Calculated properties

r2SCAN ΔSCF on r2SCAN+rVV10 geometries gives a C atom (in CH3; bonded to 3 H, and to Si of the surface) of reacted InMe3 (split into CH3In (on Co and Si), CH3 (on Co and Si) and CH3 (on Si)) on bare CoSi2(111), ending in a Si-Co-Si trilayer (coverage 0.91 per nm²) (remark: its lab check passed, but had no case like this; other products may be lower) an E$_{B}$(C 1s) (E$_{F}$ = 0, calibrated to one experimental line) of 283.43 eV.
HSE06 on r2SCAN geometries gives a Zn atom (bonded to 4 O; 3.47 Å from the defect) at an O vacancy (charge +2; the missing O was bonded to 4 In; nearest metals In at 1.7 Å, In at 2.5 Å, In at 2.7 Å, In at 2.7 Å and Zn at 3.5 Å) in amorphous InZnO_x (In/Zn = 1/1) (remark: such values missed their lab check; a learned potential made the glass; the structure isn't a minimum in HSE06) a ⁶⁷Zn quadrupole coupling constant (C_Q) of 14.6 MHz.
PBEsol on HSE06 geometries gives an yttrium dopant on a hafnium site neighboring an indium dopant on a hafnium site in monoclinic HfO$_{2}$ (charge -1, spin 1/2, about C1 symmetry, nucleus: Y with 7 O at 2.17 to 2.34 Å, part of the defect, 4.3 Å from the atom with the most spin) (remark: this charge is never the stable one) a site spin magnetisation (Voronoi-cell integration) of 0.002 electrons.
GGA-PBEsol gives the SnS-type monolayer SnGeTe$_{2}$ with Ge and Te in the upper half and Sn and Te in the lower half (optimized from a polar starting geometry) (remark: not checked against measurements) a valence-band maximum (VBM) vs. vacuum above the slab of -4.277 eV and a vacuum-aligned CBM (top-side vacuum reference) of -3.599 eV.
harmonic transition-state theory on optB88-vdW//rev-vdW-DF2 predicts that Al(C$_{2}$H$_{5}$)$_{2}$–aminoalkoxide bond scission, Al(C$_{2}$H$_{5}$)$_{2}$(dmap)* → Al(C$_{2}$H$_{5}$)$_{2}$* + dmap*, on the aluminum-terminated Ni$_{2}$Al$_{3}$(10$\bar{1}$1) surface (dmap: 1-dimethylamino-2-propoxide) (remark: the same calculation in rev-vdW-DF2 missed its lab check on barriers) has a log10 k$_{f}$(200 °C) in s⁻¹ of 8.0, a log10 k$_{f}$(300 °C) in s⁻¹ of 9.0, a log10 k$_{f}$(400 °C) in s⁻¹ of 9.7, a log10 of the reverse rate coefficient in s⁻¹ per surface site at 300 °C, for unit coverages of the reacting species of 8.0 and a log10 of the reactive sticking coefficient at 300 °C of 0.0.
HSE06 predicts that a boron vacancy neighboring a carbon dopant on a boron site in cubic BN (charge 0, spin 1, about Cs symmetry, nucleus: N with 3 B at 1.51 to 1.52 Å, with the most spin) has a ¹⁴N isotropic hyperfine coupling constant of 25.5 MHz, a dipolar hyperfine coupling T of ¹⁴N (A∥ = A$_{iso}$ + 2T) of 14.6 MHz, a ¹⁴N NQCC of 1.66 MHz, an EFG asymmetry parameter η of 0.08, a site spin magnetisation (Voronoi-cell integration) of 0.546 electrons and a N$_{s}$↑ − N$_{s}$↓ in the atom's PAW sphere of 0.025 electrons.
RPBE gives Re2 cluster on Rh(111) (putative global minimum, unreacted with the surface) (remark: the same calculation in r2SCAN+rVV10 missed its lab check) a binding energy per atom relative to isolated adatoms (positive = bound) of 0.39 eV, an E_(N−1) + E$_{1}$ − E$_{N}$ (adsorbed clusters and isolated adatom) of 0.78 eV, a formation energy per metal atom (reference: bulk metal) of 2.06 eV and an E$_{b}$ = (E$_{slab}$ + n E$_{atom}$ − E$_{cluster}$/slab)/n of 4.99 eV.
HSE06 gives an yttrium dopant on an aluminum site neighboring a lithium dopant on an aluminum site in AlN (charge -1, spin 1/2, about Cs symmetry, nucleus: Al with 4 N at 1.84 to 1.91 Å, 1.84 Å from the atom with the most spin, mean of 2 alike) (remark: the isotropic part lacks core polarization) an isotropic hyperfine parameter a for ²⁷Al of -25.6 MHz and a b(²⁷Al) = (A$_{∥}$ − A$_{iso}$)/2 of 0.87 MHz.
HISS predicts that carbon on the hafnium site near the interface of a-HfO$_{2}$ on a-SiO$_{2}$ (distance to interface 2 = 0.1 Å, in a-SiO$_{2}$, O coordination number 7) (remark: one site in one model; shallow levels aren't counted; includes a wider rearrangement of the stack; its depth differs with its charge) has a preferred charge state for a Fermi level at the valence band top of amorphous HfO$_{2}$ of 2 e and an equilibrium charge state at E$_{F}$ = E$_{C}$ in a-HfO$_{2}$ of -4 e.
r²SCAN predicts that SiO2 (P41212) (α-cristobalite structure, in tension along [100], other stresses relaxed) has a strain energy at 38.8% tensile strain of 722.9 meV/atom, a strain energy at 39.4% tensile strain of 743.1 meV/atom, a strain energy at 40% tensile strain of 761.7 meV/atom, a strain energy at 40.6% tensile strain of 779.1 meV/atom, a strain energy at 41.2% tensile strain of 795.7 meV/atom and a strain energy at 42.5% tensile strain of 824.7 meV/atom.
r2SCAN+rVV10//rev-vdW-DF2 gives the reaction RuCp(CO)2* → Ru(CO)2* + (Cp)* on Ru(10-11) (remark: the same calculation in rev-vdW-DF2 missed its lab check; a much lower path may exist; DFT didn't follow the whole path) an activation energy from the adsorbed reactant of 1.60 eV.
r²SCAN predicts that a nitrogen dopant on an oxygen site in cubic Sc$_{2}$O$_{3}$ (Ia$\bar{3}$) (net magnetization 0 μB (q = +1), 1 μB (q = 0)) (remark: a lower electronic state was found; such values missed their lab check) has a lattice relaxation energy in charge state +1, starting from the relaxed structure of charge state 0 of 1.60 eV and a lattice relaxation energy in charge state 0, starting from the relaxed structure of charge state +1 of 3.56 eV.
r2SCAN+rVV10 predicts that hexagonal MoSe$_{2}$ (0001) (P6$_{3}$/mmc) (2H polytype, 26.2 Å slab, relaxed in the 1×1 cell, cut between atomic planes 3.24 Å apart, with Se outermost on both sides, for the outermost Se atom) has an atomic displacement along the outward surface normal from the bulk-truncated position of 0.00 Å, a lateral displacement relative to the bulk-terminated position of 0.00 Å, a partial charge from Bader analysis of -0.52 e and a nearest Se–Mo separation of 2.528 Å.
optB88-vdW//rev-vdW-DF2 predicts that MeCpH adsorbed on Al-terminated D023-ZrAl3(110) (MeCpH: 1-methylcyclopentadiene) (remark: the same calculation in rev-vdW-DF2 missed its lab check on binding energies) has a harmonic Gibbs free energy of adsorption at 10 Pa and 200 °C of 0.16 eV, a harmonic Gibbs free energy of adsorption at 10 Pa and 300 °C of 0.44 eV and a harmonic Gibbs free energy of adsorption at 10 Pa and 400 °C of 0.72 eV.
HSE06 ΔSCF predicts that an In atom (bonded to 5 O at 2.09 to 2.36 Å and 1 H at 2.12 Å; bonded to the added H; 0.4 Å into the amorphous InGaZnO4 from the interface) at an O vacancy with added H (charge +1; 1.0 Å into the amorphous InGaZnO4 from the interface) in a stack of amorphous InGaZnO$_{4}$ with an amorphous SiO$_{2}$ overlayer (model #2) (remark: atoms' shifts narrowly missed their lab check; one small model of the interface; includes a wider rearrangement of the stack) has an In 3d core-level shift with respect to the mean binding energy in the interior of a-InGaZnO$_{4}$ without the defect of 1.02 eV.
RPBE gives a dangling bond on an In atom bonded to two As and one O, close to the interface of In-terminated InAs(001) with HfO$_{2}$ (0.3 Å into the InAs from interface 1, the upper cation-terminated (001) face of InAs against HfO2, total charge 0, reaction: In• + HCl → In-Cl + H) (remark: one path at one site in one model; not checked against measurements) a reaction energy from isolated reactants to isolated products of 1.89 eV.